Within HSE06+D3(BJ), ZrVI6 (P-31m) is found to have a theoretical bandgap energy of 1.58 eV.